Q: What does DFT (LDA) give for Si₂Y₃ (P4/mbm, #127)?
A: The calculated Eg is 0.00 eV.